compound & symmetry & case & theory & remark & result & observed \\
\hline
(100)-oriented orthorhombic Sb$_2$Se$_2$S surface & Pnma & - & r²SCAN+rVV10 & - & CBM depth below vacuum (semi-local functional) 4.30 eV; ionization potential (semilocal DFT) 5.36 eV & - \\
cubic GaAuBa & P2$_1$3 & - & r²SCAN+rVV10 & - & mass per unit volume 8.07 g/cm3; ΔE vs. competing phases -44 meV atom⁻¹; cohesion energy 3.74 eV/atom; D(E$_F$) 0.23 per eV per atom & - \\
orthorhombic Al$_7$Ag$_5$Dy & Imm2 & - & r²SCAN & 4f levels left out & calculated band-gap energy 0.00 eV & - \\
trigonal vanadium hemicarbide & P$\bar{3}$m1 & - & GGA-PBEsol & - & shear elastic modulus 78 GPa; E 210 GPa & - \\
(103)-oriented tetragonal Al$_2$Pt$_2$La surface & P4/nmm & - & r²SCAN & - & WF 3.84 eV & - \\
orthorhombic MgCu$_2$SiS$_4$ & Pmn2$_1$ & Cu$_{Mg}$ defect & the study of a defect (r²SCAN, against HSE06's band edges) & - & defect formation energy E$_f$ (E$_F$ at midgap, most favorable chemical potentials) -0.40 eV & - \\
orthorhombic InAu$_3$Ca$_3$ & Pnma & - & GGA-PBEsol & - & mass per unit volume 8.26 g/cm3; ΔE vs. competing phases -6 meV atom⁻¹; D(E$_F$) 0.46 per eV per atom & - \\
triclinic Mo$_3$OsSc$_{17}$O$_{36}$ & P1 & - & r²SCAN & - & enthalpy of formation -3.33 eV/atom & - \\
(211)-oriented tetragonal iron hemiboride surface & - & - & RPBE & - & surface formation energy 2.36 J/m^2 & - \\
orthorhombic carbon bisulfide & Cmce & - & r²SCAN+rVV10 & - & shear elastic modulus 3 GPa; E 8 GPa & - \\
tetragonal W$_3$B$_2$ & P4/mbm & - & LDA & - & mass per unit volume 17.04 g/cm3; ΔE vs. competing phases 33 meV atom⁻¹; D(E$_F$) 0.39 per eV per atom & - \\
orthorhombic ordered Mg$_{0.25}$Zn$_{0.75}$O & Pmn2$_1$ & - & r²SCAN+rVV10 & - & volume per atom 11.7 Å^3/atom & - \\
rhombohedral ordered ZnSe$_{0.8}$S$_{0.2}$ & R3m & neutral V$_{Zn}$ defect & r²SCAN+rVV10 & - & vacancy-induced change in total magnetic moment 0.00 μB & - \\
(211)-oriented cubic Re$_2$NbTi surface & Fm$\bar{3}$m & - & r²SCAN & - & WF 4.01 eV & - \\
ZrS3 & P21/m & - & optB86b-vdW & - & calculated band-gap energy 1.06 eV & optical gap = 2.17 eV (monoclinic, single crystal, optical transmission) \\
tetragonal Ga$_2$SiS & P$\bar{4}$m2 & - & r²SCAN+rVV10 & - & net spin moment 0.00 μB/atom & - \\
(11$\bar{2}$0)-oriented hexagonal RuCoNb surface & P6$_3$/mmc & - & RPA, on RPBE's structures & - & hydrogen adsorption energy in the random phase approximation -0.79 eV & - \\
Zr3Co8Al & R3m & - & r²SCAN & - & shear elastic modulus 52 GPa; E 140 GPa & - \\
BaSn2O5 & Cmce & - & HSE & - & HSE06 Fermi surface complexity factor for electrons 1; effective mass m* of electrons along the axis of smallest mass from the HSE06 hybrid functional 0.28 m_e; effective mass m* of electrons along the axis of largest mass from the HSE06 hybrid functional 0.37 m_e; minimum vertical separation between the two lowest conduction bands near the CBM (HSE06) 0.75 eV; assured electron Fermi-surface complexity factor N$_v$*K* at the HSE06 level 1; assured electron density-of-states effective mass (HSE06) 0.30 m_e & - \\
(110)-oriented tetragonal In$_2$AsSe surface & P4/mmm & - & r²SCAN & - & r2SCAN molecular adsorption energy of H$_2$O -0.33 eV & - \\
AuBi2 & P-3m1 & - & r²SCAN+D4 & - & enthalpy of formation 0.01 eV/atom & - \\
cubic ordered Hf$_{0.75}$Zr$_{0.25}$C & Pm$\bar{3}$m & - & GGA-PBEsol & - & volume per atom 12.3 Å^3/atom & - \\
orthorhombic CoHfAs & Pnma & - & HSE & - & calculated band-gap energy 0.00 eV & - \\
double perovskite La$_2$LiSbO$_6$ & - & - & HSE & - & calculated E$_g$^dir 6.29 eV & - \\
tetragonal Ni$_7$Mg$_{24}$CuO$_{32}$ & P4/mmm & - & r²SCAN+U & - & net spin moment 0.02 μB/atom & - \\
(111)-oriented double perovskite BiLaSr$_2$O$_6$ surface & - & - & r²SCAN+rVV10 & - & surface formation energy 1.13 J/m^2 & - \\
monoclinic Cu$_2$SiS$_3$ & Cc & Co$_{Si}$ defect & r²SCAN, against HSE06's band edges & - & donor CTL below the CB minimum 1.86 eV; acceptor CTL w.r.t. VBM 0.60 eV; deepest defect level measured from the nearest band edge 0.99 eV & - \\
monoclinic Sn$_5$BF$_{13}$ & P2$_1$/c & - & HSE & - & calculated E$_g$^dir 4.94 eV; calculated band gap with SOC 4.90 eV & - \\
TiNbOs & Cmcm & (111) surface & r²SCAN & - & WF 4.04 eV & - \\
monoclinic BeK$_2$O$_2$ & P2$_1$/c & - & an optimally tuned hybrid & - & calculated band-gap energy 6.32 eV & - \\
tetragonal MgAs$_2$ & I4$_1$22 & Cu$_{As}$ defect & r²SCAN, against HSE06's band edges & - & donor CTL below the CB minimum 1.43 eV; deepest defect level measured from the nearest band edge 0.05 eV & - \\
orthorhombic AuLaBaS$_3$ & Pnma & - & r²SCAN & - & enthalpy of formation -1.84 eV/atom & - \\